DFT results

Formula, Symmetry, Case, Theory, Remark, ¹³⁹La A-tensor principal component (smallest in magnitude) [MHz], ¹³⁹La A-tensor principal component (intermediate in magnitude) [MHz], Largest-magnitude principal value of the ¹³⁹La hyperfine tensor [MHz]
hexagonal La2O3, P-3m1, "Al on La's site next to a vacancy of O, charge -2, spin 1, on the O site with 4 La at a mean 2.39 Å, about C1 symmetry, nucleus: La with 6 O at 2.38 to 2.84 Å, with the most spin", HSE06, "hardly checked against measurements for such a metal; the ground state is unsure; probably depends on the cell's size; the orbital term is left out, and may be large; the isotropic part lacks core polarization", 30.0, 31.0, 51.6